## Ta₂WMoAs₄ in Amm2, in the Ta₂WMoP₄ lattice
rev-vdW-DF2 results
density of states within about 0.2 eV of the Fermi level: 0.372 states/eV per atom

## Ca₂Li₃Ga in Cm, in the Ca₂Au₃Ga lattice
r²SCAN+SOC results
density of states within about 0.2 eV of the Fermi level: 0.612 states/eV per atom

## GaAlNAs in P222₁
HSE06 results
remark: doubtful: the average over energy may be far from the value at the Fermi level itself, and can even change the other way
density of states within about 0.2 eV of the Fermi level: 0.067 states/eV per atom

## W₃V in Cmcm
MVS results
density of states within about 0.2 eV of the Fermi level: 0.351 states/eV per atom

## AuCd in R3̄m
SCAN+rVV10 results
density of states within about 0.2 eV of the Fermi level: 0.305 states/eV per atom

## Ti₃Au in P4/mmm, under biaxial strain of +2% in the (001) plane, other dimensions fixed
r2SCAN results
density of states within about 0.2 eV of the Fermi level: 1.009 states/eV per atom
mean Fermi velocity: 2.082 10⁵ m/s
energy relative to the unstrained cell: 11.58 meV/atom
mean in-plane stress, positive in tension: 5.190 GPa

## Fe₅Sn in Cmmm
r2SCAN results
density of states within about 0.2 eV of the Fermi level: 0.570 states/eV per atom
spin polarisation near the Fermi level: -41.69 %
largest spin moment on one atom: 2.881 μB

## Mo₂CoB₂ in Immm, under biaxial strain of -0.5% in the (001) plane
r2SCAN results
density of states within about 0.2 eV of the Fermi level: 0.520 states/eV per atom
energy relative to the unstrained cell: 1.074 meV/atom
mean in-plane stress, positive in tension: -3.398 GPa